DFT results

Na6LaSb3 (R-3m), temperature: 300, mass of: Na, mass: 6.9
functional: Boltzmann equation in r2SCAN, with Na's mass set to 6.9
κ_l,avg (300 K, BTE, r2SCAN, mass of one element modified): 0.97 W/mK
largest principal value of the r2SCAN BTE lattice thermal conductivity tensor at 300 K with the mass of one element artificially altered: 1.06 W/mK
r2SCAN BTE phonon thermal conductivity κ_ph in the direction of poorest heat conduction at 300 K, with one element assigned a different mass: 0.79 W/mK
r2SCAN-BTE phonon thermal conductivity anisotropy factor (highest/lowest direction) at 300 K after changing the atomic mass of one element: 1.33
isotopically pure average lattice thermal conductivity at 300 K (r2SCAN, BTE, one element's mass changed): 0.97 W/mK
mean relative phonon linewidth at 300 K (BTE, r2SCAN, one element's mass changed): 6.50 %